First-principles data

formula, symmetry, system, method, remark, result
Al3N4Y, Cm, "interstitial B, an ordered alloy", r²SCAN, the spin is unsure; a lower state may be missing, unpaired electron count at charge +1 0.0; unpaired electron count at charge 0 1; unpaired electron count at charge -1 0.0; unpaired electron count at charge -2 1; B local moment for q = 0 (PAW sphere) 0.16 μ_B; B local moment for q = -2 (PAW sphere) 0.14 μ_B
2H-MoS2, -, interstitial Si, r²SCAN+rVV10, the spin is unsure; a lower state may be missing, unpaired electron count at charge +2 0.0; unpaired electron count at charge +1 1; unpaired electron count at charge -2 0.0; Si local moment for q = +1 (PAW sphere) 0.08 μ_B
α-Al2O3, R-3c, interstitial F, r²SCAN, the spin is unsure; a lower state may be missing, unpaired electron count at charge +3 0.0; unpaired electron count at charge +2 1; unpaired electron count at charge +1 0.0; unpaired electron count at charge -1 0.0; F local moment for q = +2 (PAW sphere) 0.01 μ_B
monoclinic HfO2, P21/c, interstitial Mg, r²SCAN, a lower state may be missing, unpaired electron count at charge +2 0.0; unpaired electron count at charge +1 1
alpha-N4Si3, -, interstitial Fe, r²SCAN, a lower state may be missing, unpaired electron count at charge +2 4; unpaired electron count at charge +1 3; unpaired electron count at charge 0 2; unpaired electron count at charge -2 0.0; unpaired electron count at charge -3 1; unpaired electron count at charge -4 0.0
ordered Hf0.5Zr0.5O2, Cmmm, Al atom occupying a Zr lattice site, r²SCAN, -, unpaired electron count at charge +1 0.0; unpaired electron count at charge 0 1; unpaired electron count at charge -1 0.0
ordered PbZr0.5Ti0.5O3, R3m, "Ce atom occupying a Pb lattice site, on the 3a site with 9 O neighbours at a mean 2.77 Å", r²SCAN, -, unpaired electron count at charge +2 0.0; unpaired electron count at charge +1 1; Ce local moment for q = +1 (PAW sphere) 0.96 μ_B
tetragonal O3PbTi, P4mm, Mo atom occupying a Pb lattice site, r²SCAN, the spin is unsure, unpaired electron count at charge +4 0.0; unpaired electron count at charge +3 1; unpaired electron count at charge +2 2; Mo local moment for q = +3 (PAW sphere) 0.86 μ_B; Mo local moment for q = +2 (PAW sphere) 1.70 μ_B
diamond cubic Si, Fd-3m, interstitial Cr, r²SCAN, a lower state may be missing, unpaired electron count at charge +1 5; unpaired electron count at charge 0 4; Cr local moment for q = +1 (PAW sphere) 3.31 μ_B; Cr local moment for q = 0 (PAW sphere) 3.03 μ_B
wurtzite OZn, P63mc, Cu atom occupying a Zn lattice site, r²SCAN, the spin is unsure, unpaired electron count at charge +1 2; unpaired electron count at charge 0 1; unpaired electron count at charge -1 0.0; Cu local moment for q = +1 (PAW sphere) 0.82 μ_B; Cu local moment for q = 0 (PAW sphere) 0.67 μ_B
rutile (O2Ti), -, interstitial K, r²SCAN, a lower state may be missing, unpaired electron count at charge +1 0.0; unpaired electron count at charge 0 1
4H-CSi, -, "H atom occupying a C lattice site, on the 2a site with 4 Si neighbours at a mean 1.89 Å", r²SCAN, -, unpaired electron count at charge +3 0.0; unpaired electron count at charge +1 0.0; unpaired electron count at charge 0 1; unpaired electron count at charge -1 0.0; H local moment for q = 0 (PAW sphere) -0.01 μ_B